Simulation summary

At the DFT-PBE level, SnSi3O8 (Immm) shows a lowest q = 0 optical phonon frequency ν_opt (minus sign if imaginary) of -137.4 1/cm. According to PET-OMat-S (machine-learned potential), Re3Mn3In2C2 (Pmmm) (remark: not the ground state) has a lowest q = 0 optical phonon frequency ν_opt (minus sign if imaginary) of 72.66 1/cm. According to DFT-PBE, GeZr3O8 (C222) has a lowest q = 0 optical phonon frequency ν_opt (minus sign if imaginary) of 112.1 1/cm. At the DFT-PBEsol level, merenskyite (palladium ditelluride) shows a lowest q = 0 optical phonon frequency ν_opt (minus sign if imaginary) of 75.56 1/cm. According to PET-OMat-S (machine-learned potential), InAgTi2 (P4mm) (ε_[100] = +1%, uniaxial) has a lowest q = 0 optical phonon frequency ν_opt (minus sign if imaginary) of 109.2 1/cm. According to PET-MAD-S 1.6+D3(BJ) (machine-learned potential), B8N6PAs (Pmm2) has a lowest q = 0 optical phonon frequency ν_opt (minus sign if imaginary) of -248.3 1/cm. According to MACE-MPA-0+D3(BJ) (machine-learned potential), zirconium titanate (ZrTiO4) (I-4m2) (biaxial ε∥ = -3%, (001) plane) has a lowest q = 0 optical phonon frequency ν_opt (minus sign if imaginary) of 34.67 1/cm. At the PW91 level, a 2D sheet of HfSeTe shows a lowest q = 0 optical phonon frequency ν_opt (minus sign if imaginary) of 67.47 1/cm. At the PET-OMAD-S (machine-learned potential) level, Ti3TaSi4 (Pmmm) shows a lowest q = 0 optical phonon frequency ν_opt (minus sign if imaginary) of -41.10 1/cm. According to PBE+D3(BJ), ZnMg3O4 (Cmmm) has a lowest q = 0 optical phonon frequency ν_opt (minus sign if imaginary) of 152.7 1/cm. At the DFT-PBEsol level, CaBe2As2 (P-3m1) (+1% uniaxial strain along [0001]) shows a lowest q = 0 optical phonon frequency ν_opt (minus sign if imaginary) of 83.55 1/cm. According to PET-OMat-S+D3(BJ) (machine-learned potential), GaInSe2 (P63mc) (biaxial ε∥ = -0.5%, (0001) plane) has a lowest q = 0 optical phonon frequency ν_opt (minus sign if imaginary) of 18.08 1/cm.